According to LAK, Al_Au⁰ (4-fold site) in gold aluminum phosphide Au₄AlP₁₀ in R3m (periodic cell with 30 atoms) has a N(E) within ~0.4 eV of EF of 0.114 states/eV per atom.
According to r²SCAN+SOC, Bi substituting for Sn in YIn2SnSe4 in P2/m (1 in 4) has a N(E) within ~0.4 eV of EF of 0.221 states/eV per atom.
At the WC level, intermetallic LaCdGa₂Al₄ in P4/mmm shows a N(E) within ~0.4 eV of EF of 0.381 states/eV per atom.
According to rev-vdW-DF2, NbS (niobium monosulfide) in P3m1 has a N(E) within ~0.4 eV of EF of 0.596 states/eV per atom.
At the hybrid DFT (HSE06) level, Yᵢ⁰ in intermetallic Y₂ZrPd₉ in P4/mmm (periodic cell with 24 atoms) shows a N(E) within ~0.4 eV of EF of 0.153 states/eV per atom.
At the vdW-DF3-opt1 level, Ge_Sb in hafnium titanium gallium antimonide Hf₃Ti₇Ga₃Sb₃ in P6̄2m (on 1 of 6 sublattice sites) shows a N(E) within ~0.4 eV of EF of 0.751 states/eV per atom.
According to DFT (PBEsol), V_Pd⁰ (next to 4 Nb and 8 Pd) in intermetallic Nb₄Pd₅ in I4/mmm (periodic cell with 27 atoms) has a N(E) within ~0.4 eV of EF of 0.858 states/eV per atom.
At the DFT (PBEsol) level, Sc_Zr (site 2 of 2) in hafnium zirconium chromium nitride Hf₂Zr₃CrN₆ in P3̄m1 (on 1 of 9 sublattice sites) shows a N(E) within ~0.4 eV of EF of 0.273 states/eV per atom, a spin polarisation in the vicinity of the Fermi level of -18.23 % and a largest on-site spin moment of 1.815 μB.